Computed values

* FePdSi [P4/nmm]: r²SCAN unscreened plasma energy of free electrons 2.74 eV, least unscreened plasma energy over polarisations 2.38 eV, lowest plasmon 18.85 eV, plasmonic quality −ε1/ε2 at 633 nm 0.07, sunlight absorbed by an opaque piece 45 %, daylight through a 10 nm film 30 %
* LaMg$_{2}$Zn [Cmcm]: r²SCAN colour CIELAB (L*) 88, colour CIELAB (a*) -3, colour CIELAB (b*) 0.00, colour CIELAB (C*) 3
* Br$_{3}$OSc$_{2}$ [C2/m]: r2SCAN+rVV10 volume 23.9 Å³/atom
* HKO [P2$_{1}$/c]: r²SCAN bulk over shear modulus 2.78, longitudinal sound speed 4.38 km/s, transverse sound speed 2.16 km/s, mean sound speed 2.42 km/s, Debye temperature 302 K, minimum lattice thermal conductivity 0.85 W/(m K)
* Na2LiNpCl8 [P2/m]: r2SCAN+rVV10 energy above hull 86 meV/atom, cohesive energy 3.54 eV/atom, density 3.06 g/cm³, formation energy with spin-orbit coupling -1.941 eV/atom
* C14H11NO3S [P-1]: r2SCAN+rVV10 volume 9.8 Å³/atom
* C$_{18}$H$_{18}$N$_{2}$ [P-1]: r2SCAN+rVV10 nearest neighbours (C–H) 1.07 Å, nearest neighbours (C–C) 1.21 Å, nearest neighbours (C–N) 1.33 Å
* Zr5Bi3S [P63/mcm]: r²SCAN colour CIELAB (L*) 76, colour CIELAB (a*) 3, colour CIELAB (b*) 5, colour CIELAB (C*) 6
* FeTaTe$_{5}$ [Cmcm]: r2SCAN+rVV10 energy of formation -0.21 eV/atom
* FKO$_{4}$SSn [P-1]: r²SCAN bulk over shear modulus 1.69, longitudinal sound speed 3.25 km/s, transverse sound speed 1.87 km/s, mean sound speed 2.08 km/s, Debye temperature 242 K, minimum lattice thermal conductivity 0.60 W/(m K)
* Tutton salt Rb$_{2}$Zn(SO$_{4}$)$_{2}$·6H$_{2}$O: r²SCAN calculated least direct gap 5.61 eV
* F$_{6}$In$_{2}$O$_{2}$ [Fmmm]: r2SCAN+rVV10 shifted to the HSE06 gap refractive index at 589 nm (along a) 1.48, refractive index at 589 nm (along b) 1.39, refractive index at 589 nm (along c) 1.37